Simulation summary

crystal & space group & case & method & remark & result \\
\hline
protolysis RuOF$_{4}$ + (CH$_{3}$)$_{3}$CNH$_{2}$ → RuO((CH$_{3}$)$_{3}$CNH)F$_{3}$ + HF (gas phase) & - & - & PW6B95-D3(BJ)//ωB97X-D3(BJ) & the same calculation in ωB97M-V missed its lab check on activation energies & ΔH‡(298 K) relative to separated reactants on the singlet surface -51.6 kJ/mol \\
Ga$_{2}$O$_{3}$ in the amorphous state & - & O atom (bonded to 3 Ga; 1.64 Å from the defect) at an O vacancy (charge +2; the missing O was bonded to 3 Ga; nearest metals Ga at 1.6 Å, Ga at 2.1 Å, Ga at 2.2 Å, Ga at 3.1 Å and Ga at 3.3 Å) & r²SCAN & such values missed their lab check; a learned potential made the glass; includes a lasting rearrangement of the glass & ¹⁷O quadrupolar coupling constant C_Q 4.26 MHz; quadrupolar asymmetry parameter η$_{Q}$ 0.26 \\
third transition state in the aqueous cleavage of the Si-Si bond of Si(SiH3)F2-SiH3 (a cluster model of silicon) by F⁻ & - & 6 further explicit waters, etchant at 1 mol/L, associative path; at this point: H transfer & ωB97M-V/SMD//B3LYP-D4 & - & central Si atomic charge (IAO) 1.66 e; IAO charge on the leaving Si -0.28 e \\
amorphous indium-zinc oxide (5:1 In:Zn) & - & O atom (bonded to 3 In and 1 Zn; 3.10 Å from the defect) at an O vacancy (charge 0; the missing O was bonded to 3 In; nearest metals In at 1.6 Å, In at 1.7 Å, In at 2.0 Å and In at 3.8 Å) & LAK on r2SCAN geometries & such values missed their lab check; a learned potential made the glass & ¹⁷O quadrupolar coupling constant C_Q -2.07 MHz \\
amorphous HfO2 with 6.7 OH per nm², then modified (added HF: 6.7 per nm²) & - & recoil ejection of H2O from the surface, 1.19 nm² cell at 0 K, H$_{2}$O (no covalent bonds to the surface, H highest) kicked as a whole along the outward normal & r²SCAN & a learned potential made the glass & mean internal H-O bond length of the group before the kick 0.97 Å; H-F distance at its nearest contact with the surface (before the kick) 1.58 Å; Σq_Bader of the group before the kick 0.02 e; q$_{Bader}$ of the kicked H (before the kick) 0.64 e \\
gaseous ZnCp2 & - & name: bis(cyclopentadienyl)zinc & binary-encounter-Bethe (BEB) theory on G0W0 levels//ωB97X-D3(BJ) & not checked against measurements & Maxwellian EII rate coefficient at kT_e = 2 eV 1.3e-15 m³/s; Maxwellian EII rate coefficient at kT_e = 3 eV 8.2e-15 m³/s; Maxwellian EII rate coefficient at kT_e = 5 eV 4.3e-14 m³/s; Maxwellian EII rate coefficient at kT_e = 10 eV 2e-13 m³/s \\
bare Ag(111) surface & - & ordered monolayer of the phosphonic acid C4H11O3P (R-PO(OH)2 → RPO3* + H2, R = butyl) & optB88-vdW on rev-vdW-DF2 geometries & not checked against measurements; a small difference, which magnifies errors & differential reaction energy per molecule from 3.47 to 3.97 molecules/nm² (negative = favorable) 1.3 eV; differential reaction energy per molecule from 3.97 to 4.63 molecules/nm² (negative = favorable) 0.6 eV \\
bare Al(111) surface & - & ordered monolayer of the phosphonic acid C8H19O3P (R-PO(OH)2 → RPO3* + H2, R = octyl) & r2SCAN+rVV10 on rev-vdW-DF2 geometries & not checked against measurements; a thicker slab binds a little more weakly; a small difference, which magnifies errors; at one density or more, the molecules pull a cation off the surface, and may etch it & differential reaction energy per molecule from 4.15 to 4.84 molecules/nm² (negative = favorable) -9.0 eV \\
gas-phase protolysis Rh(EtCp)(chd) + N2H4 → Rh(NH2NH)(chd) + EtCpH & - & EtCpH: 1-ethylcyclopentadiene, chd: 1,3-cyclohexadiene & transition-state theory with Eckart tunneling on PBE0-D3(BJ)//ωB97X-D3(BJ) & the same calculation in ωB97M-V missed its lab check on rates & log10 rate constant (cm3 molecule-1 s-1, 100 °C, high-P limit) -35.8; log10 rate constant (cm3 molecule-1 s-1, 200 °C, high-P limit) -31.2; log10 rate constant (cm3 molecule-1 s-1, 300 °C, high-P limit) -28.3; log10 rate constant (cm3 molecule-1 s-1, 400 °C, high-P limit) -26.2 \\
gaseous SnCl4(PH3) & - & name: tetrachloro(phosphine)tin & G0W0@ωB97X-D3(BJ)//ωB97X-D3(BJ) & not checked against measurements & binding energy of the occupied level numbered 2 from the HOMO, degenerate sets counted once 11.4 eV; binding energy of the occupied level numbered 3 from the HOMO, degenerate sets counted once 11.9 eV; binding energy of the occupied level numbered 4 from the HOMO, degenerate sets counted once 12.3 eV; binding energy of the occupied level numbered 5 from the HOMO, degenerate sets counted once 13.9 eV; binding energy of the occupied level numbered 6 from the HOMO, degenerate sets counted once 14.1 eV; binding energy of the occupied level numbered 7 from the HOMO, degenerate sets counted once 15.4 eV \\
(111)-oriented bixbyite-phase In$_{2}$O$_{3}$ with HCl adsorbed on its previously bare surface at an areal density of 6.8 nm⁻² & - & removal of one surface atom as H2O(g), 1.78 nm² surface cell & RPBE//r2SCAN+rVV10 & not checked against measurements; a rebuilt layer, which a real surface needn't reach; an upper bound & E$_{rem}$, lowest value among the sites found, any ligands sourced from the surface 1.04 eV \\
InGaZnO$_{4}$ & P2/m & lithium–tungsten complex (Li$_{Zn}$–W$_{In}$), Ga and Zn ordered in rows, charge +1, spin 1/2, on the In site with 6 O at a mean 2.19 Å, about C1 symmetry, nucleus: Zn with 4 O at 1.94 to 2.06 Å, 3.51 Å from the atom with the most spin & HSE06 & sensitive to the k-mesh & quadrupole coupling constant of ⁶⁷Zn 11.2 MHz; electric field gradient asymmetry parameter 0.73; Voronoi atomic spin population ρ 0.002 electrons; s-orbital spin population in the atom's PAW sphere 0.001 electrons; p-orbital spin population in the atom's PAW sphere 0.001 electrons; d-orbital spin population in the atom's PAW sphere 0.001 electrons \\
inward hopping of O atoms at the CoSi(100) surface with Co/Si termination & - & 10.3 oxygen adatoms per square nanometer (8 per cell), all left on the surface but the most weakly bound, which moves from its best buried site no deeper than 2.15 Å to its best site 2.15 to 4.3 Å deep & rev-vdW-DF2 & not checked against measurements; not the effective barrier, as the route passes a lower minimum that would trap the atom & energy of the saddle point relative to the starting site, without zero-point energy 2.34 eV \\
Fe_3 on bare Si(100)-p(2×2) with tilted (buckled) dimers & - & most stable cluster geometry obtained, surface reaction not included & PBEsol & the same calculation in r2SCAN+rVV10 missed its lab check; may include a change of the surface itself; an atom lies within the surface; rests on an intact structure that is metastable against reacting with the surface; the flat form isn't level & energy per atom relative to the bulk metal 0.59 eV; energy released per atom on forming the adsorbed cluster from free gas-phase atoms (positive if exothermic) 5.07 eV \\
GaP & - & copper at the gallium position (Cu$_{Ga}$), charge -2, atom: P with 1 Cu at 2.27 Å and 3 Ga at 2.32 Å, 2.3 Å from the defect & r2SCAN ΔSCF & such values missed their lab check, which had only other elements; one k-point can split like atoms by about 0.3 eV & P 2p core-level shift (CLS) referenced to the ideal bulk crystal -1.04 eV; P 2p BE shift due to initial-state effects, relative to the perfect lattice -1.07 eV; final-state contribution to the P 2p core-level shift relative to the perfect crystal 0.03 eV \\
dissociation of adsorbed Si$_{2}$Cl$_{6}$ into 2 adsorbed SiCl$_{3}$ on the Si-terminated TaSi$_{2}$(10$\bar{1}$2) surface precovered with 11.8 Si per nm² & - & surface cell area 1.53 nm² & harmonic transition-state theory on RPBE//rev-vdW-DF2 & may be too fast, as any rise to the separated fragments isn't counted & log10 of the reaction probability per gas-surface collision at 300 °C -29.6 \\